{"formula": "Nb12Al13Co", "sg": "P1", "case": "middle pair", "xc": "r2SCAN+SOC", "remark": "doubtful: it includes the strain energy of another functional's geometry", "binding energy Eb of the defect pair (negative for attraction) [eV]": 0.270}
{"formula": "Sc4RhPd2Ag", "sg": "R-3m", "xc": "SevenNet-0 (machine-learned potential)", "elastic stiffness coefficient c44 [GPa]": 8.01, "ν (Hill average)": 0.454, "isotropic aggregate VP [km s⁻¹]": 4.106, "vt (polycrystal) [km s⁻¹]": 1.195, "elastic Debye temperature θD [K]": 153.6}
{"formula": "YPd8Ga4", "sg": "C2/m", "xc": "hybrid DFT (HSE06)", "electronic density of states near the Fermi level (within about 0.4 eV) [states/eV per atom]": 0.326}
{"formula": "Y2CrMoCSi2(010) slab", "sg": "Cm", "case": "7.4 Å thick", "xc": "hybrid DFT (HSE06)", "calculated energy gap [eV]": 0.00}
{"formula": "Al2BiSbO8(010) slab", "sg": "Cmmm", "case": "9.8 Å thick", "xc": "hybrid DFT (HSE06)", "calculated lowest direct bandgap [eV]": 2.323}
{"formula": "SrAg2Zn", "sg": "R3m", "case": "(11-20) surface, 9.1 Å film", "xc": "DFT (r2SCAN)", "avg. NN distance rNN [Å]": 2.800, "height difference between the highest and lowest nuclei in the film [Å]": 6.770, "shortest nearest-neighbor distance [Å]": 2.609}
{"formula": "Rb4NiO4", "sg": "C2/m", "xc": "HISS", "calculated energy gap [eV]": 1.78}
{"formula": "NbRuNiAl(100) slab", "sg": "I-4m2", "case": "4.0 Å thick", "xc": "hybrid DFT (HSE06)", "work function φ [eV]": 3.87}
{"formula": "MoNi5", "sg": "Cmmm", "case": "(100) surface, 3.6 Å film", "xc": "hybrid DFT (HSE06)", "remark": "doubtful: it includes the strain energy of another functional's geometry", "surface energy σ [J m-2]": 2.51}
{"formula": "Sn2Si5C4Ge3", "sg": "P1", "case": "V_{C}^× (site 4 of 4), 28-atom host supercell", "xc": "MS0", "electronic density of states near the Fermi level (within about 0.4 eV) [states/eV per atom]": 0.178}
{"formula": "YCoBN", "sg": "P4/nmm", "case": "V_{Y}^×, 32-atom supercell, referenced to the pure elements", "xc": "PET-OMat-S (machine-learned potential)", "ΔEf [eV]": 4.73}
{"formula": "HfTiGe(10-10) slab", "sg": "P-62m", "case": "12.1 Å thick", "xc": "DFT (r2SCAN)", "electronic density of states near the Fermi level (within about 0.2 eV) [states/eV per atom]": 0.858}
{"formula": "HfZr2S3Se3", "sg": "R3", "case": "isolated sheet, 1 layer thick", "xc": "HSE06+BSE", "Eb (lowest direct exciton) [eV]": 0.520, "optical gap (lowest bright exciton) [eV]": 1.576}
{"formula": "Mg2CdZnO4", "sg": "I-42m", "xc": "r2SCAN+D3(BJ)-ATM", "hole eff. mass (directional harmonic avg.) [mₑ]": 0.852}
{"formula": "HfB2", "case": "(10-11) film, about 15 Å thick, with Zr for the outermost Hf", "xc": "hybrid DFT (HSE06)", "electronic density of states near the Fermi level (within about 0.2 eV) [states/eV per atom]": 0.140}
{"formula": "Hf2Ge(101) slab", "sg": "I4/mcm", "case": "4.1 Å thick", "xc": "DFT (r2SCAN)", "surface energy σ [J m-2]": 2.09}